{"formula": "an SnS-type monolayer of SnSe", "case": "at +2% strain along the armchair axis with the other axis held, relaxed from a polar start", "xc": "r²SCAN+rVV10", "remark": "not checked against measurements", "theoretical band gap [eV]": 1.44}
{"formula": "amorphous InGaZnO_x (In/Ga/Zn molar ratio 1/2/1)", "case": "O atom (bonded to 1 In, 1 Ga and 1 Zn at 1.82 to 2.10 Å), defect-free, quenched sample 3", "xc": "r²SCAN with semicore states", "remark": "such values missed their lab check; a learned potential made the glass", "quadrupole coupling C_Q of ¹⁷O [MHz]": 4.58}